According to r2SCAN, LiTi3Co8Si4 (#221) (remark: doubtful: it includes the strain energy of another functional's geometry) has a heat of formation of -0.6 eV per atom.